DFT results

Within r²SCAN+U, Co2VO4 (I41/amd) is found to have a theoretical density of 5.27 g/cc.
RhTl (P63/mmc) (non-spin-polarized) was studied in r2SCAN meta-GGA, where its theoretical density equals 12.46 g/cc, its cohesive energy (E_coh) equals 3.58 eV per atom and its DOS at E_F equals 0.63 per eV per atom.
Within r2SCAN meta-GGA, K2Sr3Si8 (R-3m) is found to have an atomic volume of 34.3 Å^3/atom.
Within r2SCAN meta-GGA, La3Pd4Ge4 (Immm) is found to have a theoretical density of 7.99 g/cc, a formation energy with respect to competing phases of -2 meV/atom, a cohesive energy (E_coh) of 4.94 eV per atom and a DOS at E_F of 0.64 per eV per atom.
Within r²SCANh, LiBiO3 (Pccn) is found to have an atomic volume of 11.6 Å^3/atom.
Within r²SCAN+rVV10, AgCuI2 (I-42d) is found to have a theoretical density of 5.81 g/cc, a formation energy with respect to competing phases of 20 meV/atom and a cohesive energy (E_coh) of 2.76 eV per atom.
Within r²SCAN+U, Ba3La2Fe3O12 (P1) is found to have an atomic volume of 13.7 Å^3/atom.
FeIrSeCl5 (P-1) was studied in r²SCAN+U+rVV10 (remark: the magnetic order is undecided), where its magnetic moment equals 0.00 Bohr magnetons per atom.
Experiment gives ZnGeAs2 (I-42d) a density of 5.32 g/cm³ (chalcopyrite). chalcopyrite ZnGeAs2 (I-42d) was studied in r2SCAN meta-GGA, where its theoretical density equals 5.30 g/cc, its formation energy with respect to competing phases equals -61 meV/atom and its cohesive energy (E_coh) equals 3.00 eV per atom.
Within DFT (PBE), Tb4Nb2O11 (P2) is found to have a theoretical density of 7.13 g/cc and a formation energy with respect to competing phases of 100 meV/atom.
Within r²SCAN+rVV10, LiCuPtI6 (C2) is found to have a magnetic moment of 0.00 Bohr magnetons per atom.
Within r2SCAN meta-GGA, LaLuSe3 (Cmcm) is found to have an atomic volume of 26.8 Å^3/atom.
PbICl (Pnma) was studied in r2SCAN meta-GGA, where its theoretical E_gap equals 3.11 eV.
Ra3In2O5Cl2 (I4/mmm) was studied in r²SCAN+rVV10, where its formation energy per atom equals -2.52 eV per atom.
Co2Ni2H (P-3m1) was studied in r2SCAN meta-GGA, where its theoretical density equals 8.79 g/cc, its cohesive energy (E_coh) equals 4.15 eV per atom and its DOS at E_F equals 0.754 per eV per atom.
Within r²SCAN+rVV10, Mn3OsO6 (R3) is found to have a theoretical density of 7.09 g/cc, a formation energy with respect to competing phases of 108 meV/atom, a cohesive energy (E_coh) of 5.37 eV per atom and a DOS at E_F of 0.33 per eV per atom.
Within r²SCAN+rVV10, NaC4PO3 (Aem2) is found to have a theoretical density of 2.33 g/cc, a formation energy with respect to competing phases of 133 meV/atom, a cohesive energy (E_coh) of 6.12 eV per atom and a DOS at E_F of 0.00 per eV per atom.
Li4Fe5MoO10 (P1) was studied in r2SCAN meta-GGA, where its largest atom-resolved magnetic moment equals 3.69 Bohr magnetons and its volume magnetization μ_0M equals 0.00 T.
Na2ZrF6 (P-31m) was studied in an optimally tuned hybrid with spin-orbit coupling, where its theoretical E_gap equals 13.00 eV.
Within r²SCAN+rVV10, BaSiP2 (C2/c) is found to have a magnetic moment of 0.00 Bohr magnetons per atom.
Mn2OsIr3Ga2 (P-4m2) was studied in r2SCAN meta-GGA, where its magnetic moment equals 0.00 Bohr magnetons per atom.
Within r2SCAN meta-GGA, KLaMg4As4 (C2/c) is found to have an atomic volume of 25.0 Å^3/atom.
SbAsBr5F3 (P1) was studied in r²SCAN+D4, where its theoretical density equals 3.79 g/cc and its formation energy with respect to competing phases equals 52 meV/atom.
Na2NiP2 (Cmcm) was studied in r2SCAN meta-GGA, where its formation energy per atom equals -0.53 eV per atom.
Within HSEsol, Tl4CdCl6 (Im-3m) is found to have a magnetic moment of 0.00 Bohr magnetons per atom.
Within r²SCAN+rVV10, W2MoO2Br11 (P1) is found to have a theoretical density of 4.96 g/cc, a formation energy with respect to competing phases of 21 meV/atom and a cohesive energy (E_coh) of 3.72 eV per atom.
Within HSEsol, Sc2BrCl2 (C2/m) is found to have an atomic volume of 25.4 Å^3/atom.
Within r²SCAN+U, CaCoF4 (P2/c) is found to have a formation energy per atom of -3.30 eV per atom.
Within r2SCAN meta-GGA, GdAg4Si2 (Cmmm) is found to have a theoretical E_gap of 0.00 eV.
Ca4MnTe5 (R-3m) was studied in r2SCAN meta-GGA, where its atomic volume equals 30.9 Å^3/atom.
TcIrGa4 (F222) was studied in HSE06 hybrid DFT, where its theoretical E_g (direct) equals 1.90 eV.
Within r²SCAN+rVV10, Mn2TlAsTe (P3m1) is found to have a theoretical density of 6.47 g/cc, a formation energy with respect to competing phases of 37 meV/atom and a cohesive energy (E_coh) of 3.35 eV per atom.